First-principles data

| compound | space group | case | method | result |
|---|---|---|---|---|
| LuNiIn2 | Cmcm | +1.2% biaxial strain in the (001) plane | PET-MAD-S 1.6 (machine-learned potential) | total energy per atom referenced to zero strain 1.600 meV atom⁻¹; mean in-plane stress σ∥ (positive = tensile) 1.087 GPa |
| trigonal GaAl6ScN8 | P3m1 | +3.6% uniaxial strain along [0001], other dimensions held | MACE-MPA-0+D3(BJ) (machine-learned potential) | total energy per atom referenced to zero strain 13.29 meV atom⁻¹; applied uniaxial stress (σ > 0 for tension) 10.85 GPa |